Crystal, Symmetry, Functional, Remark, Magnetic moment per atom [μB/atom]
Al2O4V, Imma, r²SCAN+U, -, 0.0
Be8CoCu3, R3m, r2SCAN, -, 0.0
K2SiO3, Cmcm, r2SCAN, -, 0.0
BiGaO3, P4mm, r²SCAN+rVV10, -, 0.0
Ba2GeO4, Pnma, r2SCAN, -, 0.0
HfGe2 (hafnium digermanide), P6222, PBEsol, -, 0.0
B2C3N6, R-3c, HSE06, -, 0.0
Ba23Bi15NO64Ra, R3m, r2SCAN, -, 0.0
stannite Ag2CdGeSe4, I-42m, HSEsol, -, 0.0
Mg3Nb2O8, P21/c, r2SCAN, -, 0.0
LiNbO3-type magnesium metatitanate, -, HSE06, -, 0.0
CuAlO2, Pna21, r2SCAN, -, 0.0
Ag3BiRu2(SO4)6, P-1, r2SCAN, -, 0.0
Ba2SnGeO6, Fm-3m, r2SCAN, -, 0.0
Ga2GdIn8RbTe12, C2, r²SCAN+rVV10, the magnetic order is undecided, 0.3
InNaNb8, P4/nmm, r²SCAN+rVV10, -, 0.0